DFT results

1. 4H-SiC in P63mc, F on C's site next to Ga on Si's site, 4H polytype, charge +1, spin 1/2, on the hexagonal site of Si and the quasi-cubic site of C, about C1 symmetry, nucleus: Si with 4 C at 1.87 to 1.90 Å, 2.92 Å from the atom with the most spin: HSE06 (remark: this charge is never the stable one; rough, as it's sensitive to the k-mesh; the isotropic part lacks core polarization) isotropic HFCC of ²⁹Si -38.9 MHz, ²⁹Si anisotropic HFCC A_aniso (A∥ = A_iso + 2A_aniso) -1.77 MHz